When a free-standing (110) film of 2 cation layers cut from tetragonal (P42/nmc) HfO2 (indexed on a 3.6 × 3.6 × 5.2 Å cell, in-plane lattice relaxed, with areas as cut, bare) is calculated with LDA on r²SCAN+rVV10 geometries (remark: not checked against measurements), the energy of the parent bulk crystal relative to the bulk monoclinic (P21/c) phase is 114.6 meV per cation.
We ran LDA on r²SCAN+rVV10 geometries on a substrate-free Hf₀.₅Zr₀.₅O₂ film with a thickness of 12 cation layers, cut parallel to the (011) plane of the polar Pca21 crystal (polar axis c, Hf and Zr in alternate planes, bare) (remark: not checked against measurements) and found that its energy of the parent bulk crystal relative to the bulk monoclinic (P21/c) phase is 43.3 meV per cation.